LaNdO3 [P3m1] by LDA → largest spin moment on one atom 2.803 μB
CoAg2Al [P3m1], ε = +1.5% along [11-20], all other strain components zero by GGA-PBEsol (remark: doubtful) → largest spin moment on one atom 1.142 μB
In2GaSb3 [Imm2], ε = +3.6% along [100], all other strain components zero by AM05 → uniaxial stress, positive in tension 2.528 GPa
RbAuSe [Cmcm], (001) biaxial strain, ε = +3% by GW (G₀W₀@PBE) → theoretical band gap 2.86 eV
AlB2-type YB2 [P6/mmm], +2.4% biaxial strain in the (0001) plane by GGA-PBEsol → density of states within about 0.2 eV of the Fermi level 0.314 states/eV per atom, mean Fermi velocity 6.046 10⁵ m/s, energy relative to the unstrained cell 16.32 meV/atom, mean in-plane stress, positive in tension 8.949 GPa
GaSb [I-4m2], -2.25% uniaxial strain along [110] by PET-MAD-S 1.6 (machine-learned potential) → energy relative to the unstrained cell 3.980 meV/atom, uniaxial stress, positive in tension -2.392 GPa
stannite Cu2MnSnS4, (001) biaxial strain, ε = +1.5% by GGA-PBEsol → strain normal to the (001) plane -1.998 %
wurtzite MnN, (0001) biaxial strain, ε = +2% by WC → net moment 0.61 μB/atom